First-principles data

PET-MAD-S 1.6 (machine-learned potential) run on La₂PoTe [P4/mmm, No. 123] finished: mixing enthalpy with respect to Fm3̄m LaPo and Fm3̄m LaTe = 18.27 meV per atom
DFT-PBEsol run on CdHg₄Se₃Te₂ [C2, No. 5], Cl(Se) (site 1 of 3), 1 in every 9 substituted finished: computed HOMO-LUMO gap = 0.000 eV
DFT-r2SCAN run on SrPt₂O₆ [P3̄1m, No. 162], V(O)⁰, calculated in a cell of 27 atoms finished: mean density of states in a window of roughly ±0.4 eV centred on E_F = 0.681 states/eV per atom
DFT-HSE06 run on NbPt₃Al₂ [P4/mmm, No. 123], (110) face, t_film = 8.0 Å finished: WF = 4.67 eV
DFT-HSE06 run on Ca₂MgPd₄Sb₃ [P4̄m2, No. 115], Sr(Ca), 1 in every 8 substituted (remark: doubtful: it includes the strain energy of another functional's geometry) finished: substitution energy = -0.22 eV
DFT-PBEsol run on Sr₂NiPt₃Ge₄ [P4̄m2, No. 115] finished: computed E_g = 0.00 eV
DFT-r2SCAN run on LaRuIn [P-62m], (10-10) surface, 19.3 Å film finished: average nearest-neighbor distance = 2.752 Å, film thickness measured between the outermost atomic centers = 18.64 Å, closest atom–atom distance = 2.481 Å
PET-OMat-S (machine-learned potential) run on ZrNbNiSi₂ [C2/m, No. 12] (remark: without LO-TO splitting) finished: highest-frequency Γ mode without LO–TO splitting = 420 cm^-1
DFT-PBEsol run on NbCrSi [P-62m], (10-10) surface, 17.1 Å film finished: WF = 4.35 eV
DFT-r2SCAN run on L12 PdCu₃, Hf(Pd), 1 in every 8 substituted finished: substitution energy = 0.47 eV
r2SCAN+rVV10 run on MnPbTeO6 [P312] (remark: not the ground state) finished: largest on-site spin moment = 2.797 Bohr magnetons
DFT-r2SCAN run on K2HgGeI6 [R3], Au substituting for Hg, 1 in 4 finished: substitution energy = 1.37 eV
DFT-r2SCAN run on PtNi₇Ge₅Si₃ [Pm, No. 6], Cu(Ni) (site 2 of 7), 1 in every 14 substituted finished: lattice constant a = 5.291 Å, lattice constant b = 3.460 Å, c-axis length = 11.61 Å, average distance from the impurity site to the 10 nearest atoms = 2.575 Å, ΔV/V (per-atom volumes) = 0.745 %
DFT-PBEsol run on Mg₂Zn₃SSe₄ [Cm, No. 8], (010) face, t_film = 6.0 Å finished: surface formation energy = 0.50 J m-2
DFT-HSE06 run on ScGeO, (100) film, about 7 Å thick (on the ordered crystal's own axes), with Bi for the outermost Sc finished: mean density of states in a window of roughly ±0.2 eV centred on E_F = 0.179 states/eV per atom
optB88-vdW run on Co₇Cu₃ [P3m1, No. 156], Li(Cu) (site 1 of 3), dopant: Li, 16.7% finished: mean density of states in a window of roughly ±0.4 eV centred on E_F = 0.885 states/eV per atom, spin polarisation in the vicinity of the Fermi level = -49.82 %, total spin magnetic moment of the cell = 21.42 Bohr magnetons, largest on-site spin moment = 1.614 Bohr magnetons
DFT-r2SCAN run on In₅Al₂NP₆ [Cm, No. 8], Cd(In) (site 1 of 5), dopant: Cd, 10% finished: lattice constant a = 17.48 Å, lattice constant b = 3.954 Å, c-axis length = 9.852 Å, average distance from the impurity site to the 4 nearest atoms = 2.479 Å, ΔV/V (per-atom volumes) = 0.114 %
DFT-HSE06 run on Ni₂CuAl [I4/mmm, No. 139], (100) face, t_film = 9.3 Å (remark: doubtful: it includes the strain energy of another functional's geometry) finished: surface formation energy = 2.03 J m-2
mBEEF run on Mg₂SeTe [P4/mmm, No. 123], (110) face, t_film = 14.3 Å finished: computed direct band gap = 1.609 eV
DFT-r2SCAN run on MnB [Cmcm] finished: mean density of states in a window of roughly ±0.4 eV centred on E_F = 0.351 states/eV per atom, spin polarisation in the vicinity of the Fermi level = 8.01 %, largest on-site spin moment = 2.233 Bohr magnetons
N12 run on SnPt4S10 [P-1], Fe substituting for Pt (site 2 of 2), 1 in 8 (remark: doubtful: it includes the strain energy of another functional's geometry) finished: substitution energy = 0.72 eV
optB86b-vdW run on Ti₆CuGa₂ [P6̄2m, No. 189], V(Ga)⁰, pure-element reservoirs, 27-atom supercell (remark: doubtful: it includes the strain energy of another functional's geometry) finished: formation energy = 2.75 eV
DFT-r2SCAN run on Ca₂Cu₂Sn [C2/c, No. 15], (010) face, t_film = 11.2 Å finished: mean density of states in a window of roughly ±0.4 eV centred on E_F = 0.397 states/eV per atom
DFT-PBEsol run on HfAuIn [Cmcm, No. 63], (001) face, t_film = 8.4 Å finished: WF = 3.94 eV